[HSE06-D3(BJ)//r2SCAN+rVV10] fluorinated (-111) surface of monoclinic HfO2 with 18.3 F atoms per nm², reaction Hf* + 4 F* + 4 HCOOH(g) → Hf vacancy + Hf(HCOO)4(g) + 4 HF(g) at a top Hf atom (originally bonded to already come out onto the surface, 6.3 Å from its site, and has 6 F), reconstructed surface, 1.31 nm² cell (remark: r2SCAN+rVV10 missed its lab check on which materials etch; the surface has many rebuilt forms, and lower ones may exist; the surface is metastable, as it has a lower form): net reaction energy per atom removed = 3.38 eV
[rev-vdW-DF2//r2SCAN+rVV10] HfF4 (bulk) (C2/c), etch reaction HfF4(s) + 2 pyridine(g) → HfF4(py)2(g) (py = pyridine) (remark: only r2SCAN+rVV10 has a lab check's verdict): net reaction energy per atom removed = -0.03 eV
[RPBE//r2SCAN+rVV10] (10-14) surface of NiCl2, reaction Ni* + 2 Cl* + 2 NH3(g) → Ni vacancy + NiCl2(NH3)2(g) at a top Ni atom (originally bonded to 5 Cl), A = 1.44 nm² per surface cell (remark: not checked against measurements; another spin state is close in energy): net reaction energy per atom removed = -0.45 eV
[ωB97M-V//r2SCAN+rVV10] amorphous HfO2 surface with an F coverage of 6.7 nm⁻², reaction Hf* + 4 F* + HNMe2(g) → Hf vacancy + HfF3(NMe2)(g) + HF(g) at a top Hf atom (originally bonded to 5 F and 1 O), A = 1.19 nm² per surface cell (remark: r2SCAN+rVV10 missed its lab check on which materials etch; one patch of a glass that a learned potential made; the surface is metastable, as it has a lower form): net reaction energy per atom removed = 5.59 eV
[RPBE//r2SCAN+rVV10] bulk CoCl2 (R-3m), etch reaction CoCl2(s) + HBr(g) → CoClBr(g) + HCl(g) (remark: only r2SCAN+rVV10 has a lab check's verdict): net reaction energy per atom removed = 0.63 eV
[RPBE//r2SCAN+rVV10] amorphous-phase AlOF, reaction Al* + 3 F* + HCOOH(g) → Al vacancy + AlF2(HCOO)(g) + HF(g) at a top Al atom (originally bonded to 4 F and 2 O), reconstructed surface, 1.39 nm² cell (remark: r2SCAN+rVV10 missed its lab check on which materials etch; one site of one small amorphous model): net reaction energy per atom removed = 2.87 eV
[r2SCAN+rVV10] (100) face of β-ZrF4, reaction Zr* + 4 F* + Si(CH3)3(OCH3)(g) → Zr vacancy + ZrF3(OCH3)(g) + SiF(CH3)3(g) at a top Zr atom (originally bonded to 6 F), A = 1.54 nm² per surface cell (remark: this method missed its lab check on which materials etch): net reaction energy per atom removed = 3.28 eV
[r2SCAN+rVV10] Al2O3 (bulk) (R-3c), etch reaction 1/2 Al2O3(s) + 3 CF3COOH(g) → Al(CF3COO)3(g) + 1.5 H2O(g): net reaction energy per atom removed = 0.83 eV
[RPBE//r2SCAN+rVV10] amorphous-phase HfF4, reaction Hf* + 4 F* + 4 HCl(g) → Hf vacancy + HfCl4(g) + 4 HF(g) at a top Hf atom (originally bonded to 6 F), A = 1.39 nm² per surface cell (remark: r2SCAN+rVV10 missed its lab check on which materials etch; one site of one small amorphous model): net reaction energy per atom removed = 1.61 eV
[rev-vdW-DF2//r2SCAN+rVV10] fivefold-coordinated site on the α-AlF3 (01-12) surface, reaction Al* + 3 F* + HBr(g) → Al vacancy + AlF2Br(g) + HF(g) at a top Al atom (originally bonded to 5 F), A = 1.92 nm² per surface cell (remark: r2SCAN+rVV10 missed its lab check on which materials etch): net reaction energy per atom removed = 5.00 eV
[RPBE//r2SCAN+rVV10] bulk MgF2 (P42/mnm), etch reaction MgF2(s) + 2 Hhfac(g) → Mg(hfac)2(g) + 2 HF(g) (remark: only r2SCAN+rVV10 has a lab check's verdict): net reaction energy per atom removed = 1.55 eV
[r2SCAN+rVV10] (111) surface of CaF2, reaction Ca* + 2 F* + NH3(g) → Ca vacancy + CaF2(NH3)(g) at a top Ca atom (originally bonded to 7 F), A = 1.52 nm² per surface cell (remark: not checked against measurements): net reaction energy per atom removed = 5.59 eV
[r2SCAN+rVV10] (01-12) surface of InF3, reaction In* + 3 F* + Zn(C2H5)2(g) → In vacancy + InF2(C2H5)(g) + ZnF(C2H5)(g) at a top In atom (originally bonded to 6 F), A = 1.17 nm² per surface cell (remark: this method missed its lab check on which materials etch): net reaction energy per atom removed = 4.22 eV
[RPBE//r2SCAN+rVV10] δ-ZnCl2(100), reaction Zn* + 2 Cl* + HNMe2(g) → Zn vacancy + ZnCl(NMe2)(g) + HCl(g) at a top Zn atom (originally bonded to 4 Cl), 1.82 nm² cell (remark: r2SCAN+rVV10 missed its lab check on which materials etch): net reaction energy per atom removed = 2.43 eV
[RPBE//r2SCAN+rVV10] adatom-bearing Cu(111), reaction Cu* + HCOOH(g) → Cu(HCOO)(g) + 0.5 H2(g) at the added Cu atom (originally bonded to 3 Cu), A = 1.37 nm² per surface cell (remark: not checked against measurements): net reaction energy per atom removed = 1.65 eV
[ωB97M-V//r2SCAN+rVV10] (010) surface of YF3, reaction Y* + 3 F* + 3 HNMe2(g) → Y vacancy + Y(NMe2)3(g) + 3 HF(g) at a top Y atom (originally bonded to 8 F), A = 1.66 nm² per surface cell (remark: r2SCAN+rVV10 missed its lab check on which materials etch): net reaction energy per atom removed = 11.08 eV
[ωB97M-V//r2SCAN+rVV10] (10-10) surface of LaCl3, reaction La* + 3 Cl* + HI(g) → La vacancy + LaCl2I(g) + HCl(g) at a top La atom (originally bonded to 8 Cl), A = 1.96 nm² per surface cell (remark: r2SCAN+rVV10 missed its lab check on which materials etch): net reaction energy per atom removed = 5.47 eV
[RPBE//r2SCAN+rVV10] bulk Co (P63/mmc), etch reaction Co(s) + 2 PF3(g) → Co(PF3)2(g) (remark: only r2SCAN+rVV10 has a lab check's verdict): net reaction energy per atom removed = 1.79 eV
[HSE06-D3(BJ)//r2SCAN+rVV10] (10-14) surface of MgCl2, reaction Mg* + 2 Cl* + 2 PMe3(g) → Mg vacancy + MgCl2(PMe3)2(g) at a top Mg atom (originally bonded to 5 Cl), A = 1.56 nm² per surface cell (remark: not checked against measurements): net reaction energy per atom removed = 1.23 eV
[ωB97M-V//r2SCAN+rVV10] (0001) surface of LaF3, reaction La* + 3 F* + 3 CH3OH(g) → La vacancy + La(OCH3)3(g) + 3 HF(g) at a top La atom (originally bonded to 9 F), A = 1.33 nm² per surface cell (remark: r2SCAN+rVV10 missed its lab check on which materials etch): net reaction energy per atom removed = 8.47 eV
[RPBE//r2SCAN+rVV10] adatom-bearing Ru(0001), reaction Ru* + 3 Hacac(g) → Ru(acac)3(g) + 1.5 H2(g) at the added Ru atom (originally bonded to 3 Ru), A = 1.57 nm² per surface cell (remark: not checked against measurements; its electronic state is in doubt): net reaction energy per atom removed = 0.03 eV
[ωB97M-V//r2SCAN+rVV10] fluorinated (-111) surface of monoclinic ZrO2 with 18.0 F atoms per nm², reaction Zr* + 4 F* + SiH4(g) → Zr vacancy + ZrHF3(g) + SiH3F(g) at a top Zr atom (originally bonded to already come out onto the surface, 6.4 Å from its site, and has 6 F), reconstructed surface, 1.33 nm² cell (remark: r2SCAN+rVV10 missed its lab check on which materials etch; the surface has many rebuilt forms, and lower ones may exist; the surface is metastable, as it has a lower form): net reaction energy per atom removed = 3.54 eV
[ωB97M-V//r2SCAN+rVV10] bare (10-10) surface of wurtzite ZnO, reaction Zn* + 2 HCl(g) + NMe3(g) → Zn vacancy holding 2 H + ZnCl2(NMe3)(g) at a top Zn atom (originally bonded to 3 O), A = 1.34 nm² per surface cell (remark: not checked against measurements): net reaction energy per atom removed = -2.35 eV
[RPBE//r2SCAN+rVV10] bulk SnF4 (I4/mmm), etch reaction SnF4(s) + 3 Hhfac(g) → SnF(hfac)3(g) + 3 HF(g) (remark: only r2SCAN+rVV10 has a lab check's verdict): net reaction energy per atom removed = 1.04 eV
[rev-vdW-DF2//r2SCAN+rVV10] NiO (bulk) (Fm-3m), etch reaction NiO(s) + 2 Hhfac(g) → Ni(hfac)2(g) + H2O(g) (remark: only r2SCAN+rVV10 has a lab check's verdict; a structure isn't fully relaxed; another spin state is close in energy): net reaction energy per atom removed = -0.57 eV
[ωB97M-V//r2SCAN+rVV10] bulk GaF3 (R-3c), etch reaction GaF3(s) + 2 pyridine(g) → GaF3(py)2(g) (py = pyridine) (remark: only r2SCAN+rVV10 has a lab check's verdict): net reaction energy per atom removed = 0.09 eV
[r2SCAN+rVV10] CuCl2 (bulk) (C2/m), etch reaction CuCl2(s) + 2 CH3CN(g) → CuCl2(CH3CN)2(g): net reaction energy per atom removed = 0.56 eV
[r2SCAN+rVV10] AgCl (bulk) (Fm-3m), etch reaction AgCl(s) + 2 PMe3(g) → AgCl(PMe3)2(g): net reaction energy per atom removed = -0.35 eV
[r2SCAN+rVV10] (111) surface of SrF2, reaction Sr* + 2 F* + SiH4(g) → Sr vacancy + SrHF(g) + SiH3F(g) at a top Sr atom (originally bonded to 7 F), A = 1.29 nm² per surface cell (remark: this method missed its lab check on which materials etch): net reaction energy per atom removed = 7.91 eV
[ωB97M-V//r2SCAN+rVV10] F-covered bixbyite In2O3(111) with 3.4 F atoms per nm², reaction In* + 3 F* + 3 HNMe2(g) → In vacancy + In(NMe2)3(g) + 3 HF(g) at a top In atom (originally bonded to 3 O and 3 F), A = 1.78 nm² per surface cell (remark: r2SCAN+rVV10 missed its lab check on which materials etch): net reaction energy per atom removed = 8.42 eV